First-principles data

1. BaRuP (P4/nmm): r²SCAN+rVV10 layer thickness between outermost nuclei 5.54 Å, layer strain when freed 0.2 %, layer spacing in the crystal 9.89 Å, shortest contact between layers 5.09 Å
2. C10H14MnO9 (P-1): r²SCAN+rVV10 layer thickness between outermost nuclei 9.11 Å, layer spacing in the crystal 5.05 Å, shortest contact between layers 1.77 Å